Formula & Space group & Functional & Result \\
\hline
SnCdSbP & I2$_1$2$_1$2$_1$ & r2SCAN+rVV10 & elastic modulus c$_{44}$ 31.5 GPa; elastic modulus c$_{55}$ 29.9 GPa; elastic modulus c$_{66}$ 33.2 GPa \\
ZrSnP$_2$O$_8$ & C2/m & r2SCAN & elastic modulus c$_{46}$ 14.7 GPa \\
InAuSi$_2$Te$_6$ & C2/c & r2SCAN+rVV10 & elastic modulus c$_{11}$ 46.3 GPa; elastic modulus c$_{12}$ 15.0 GPa; elastic modulus c$_{13}$ 17.1 GPa; elastic modulus c$_{22}$ 21.4 GPa; elastic modulus c$_{23}$ 24.9 GPa; elastic modulus c$_{33}$ 46.1 GPa \\
MoSc$_2$CaO$_6$ & P1 & r2SCAN+U & elastic modulus c$_{24}$ 4.6 GPa; elastic modulus c$_{25}$ -4.5 GPa; elastic modulus c$_{26}$ -4.6 GPa; elastic modulus c$_{34}$ -4.4 GPa; elastic modulus c$_{35}$ -1.2 GPa; elastic modulus c$_{36}$ 1.1 GPa \\
In$_4$Rh$_2$CaBa & Amm2 & r2SCAN & elastic modulus c$_{11}$ 94.5 GPa; elastic modulus c$_{12}$ 75.7 GPa; elastic modulus c$_{13}$ 34.0 GPa; elastic modulus c$_{22}$ 90.0 GPa; elastic modulus c$_{23}$ 37.7 GPa; elastic modulus c$_{33}$ 64.4 GPa \\
GaMg$_3$Sr & P2$_1$/m & r2SCAN & elastic modulus c$_{46}$ -1.2 GPa \\
Cu$_4$Sc$_3$Ge$_2$ & P-62m & r2SCAN & elastic modulus c$_{11}$ 185 GPa; elastic modulus c$_{12}$ 68.0 GPa; elastic modulus c$_{13}$ 84.9 GPa; elastic modulus c$_{33}$ 185 GPa; elastic modulus c$_{44}$ 80.8 GPa \\
Bi3NbO7 & P-1 & r2SCAN & elastic modulus c$_{24}$ 5.9 GPa; elastic modulus c$_{25}$ -6.2 GPa; elastic modulus c$_{26}$ -10.4 GPa; elastic modulus c$_{34}$ 28.3 GPa; elastic modulus c$_{35}$ 3.9 GPa; elastic modulus c$_{36}$ -13.7 GPa \\